Crystal; Method; νH; Longitudinal wave velocity of the polycrystalline aggregate [km/s]; Polycrystalline shear wave velocity [km/s]; Debye temperature ΘD from the average sound velocity [K]; expt.
cubic TeZn; PBE; 0.284; 3.703; 2.035; 218.7; Poisson's ratio 0.3, longitudinal speed of sound 3.8 km/s (298 K), Debye temperature 223 K (zincblende, from elastic constants, low-temperature limit)